Computed values

| Crystal | Symmetry | System | Functional | Result |
|---|---|---|---|---|
| Al$_{5}$Ga$_{2}$Mg$_{4}$ | #10 | - | r²SCAN | mean Bader basin volume (Mg) 6.5 Å³; mean Bader basin volume (Ga) 26.3 Å³; mean Bader basin volume (Al) 24.6 Å³ |
| Cs2TiI5Br | I4mm | - | r2SCAN+rVV10 | calculated least direct gap 1.02 eV; calculated band gap with spin-orbit coupling 0.78 eV |
| Mg$_{2}$Li$_{3}$SbO$_{6}$ | #12 | - | HSE06 | calculated band gap 5.70 eV |
| PtPd$_{2}$Sb | #123 | 121Sb Mössbauer parameters | r²SCAN | isomer shift against InSb (Sb) 0.74 mm/s; quadrupole coupling (Sb) -0.74 mm/s; field gradient Vzz (Sb) 1.69 ×10²¹ V/m²; field gradient's asymmetry (Sb) 0.00 |
| Au$_{3}$Sb$_{2}$F$_{18}$ | #14 | - | r2SCAN+rVV10 | elastic constant (C11) 48.2 GPa; elastic constant (C12) 23.0 GPa; elastic constant (C13) 12.9 GPa; elastic constant (C22) 40.3 GPa; elastic constant (C23) 20.0 GPa; elastic constant (C33) 69.0 GPa |
| InPd$_{7}$Sb$_{2}$P$_{2}$ | #139 | - | r²SCAN | mean Bader charge (Pd) -0.25 e; mean Bader charge (In) 0.81 e; mean Bader charge (Sb) 0.41 e; mean Bader charge (P) 0.07 e |
| Sr4AlIrO8 | P21/c | - | r²SCAN | net moment 0.14 μB/atom |
| Zr$_{2}$Y$_{2}$O$_{5}$S$_{2}$ | #139 | - | r²SCAN | shear modulus 53.4 GPa; Young's modulus 142 GPa; Poisson ratio 0.33; density 4.57 g/cm³; hydrostatic bulk modulus 138 GPa; universal anisotropy index 0.91 |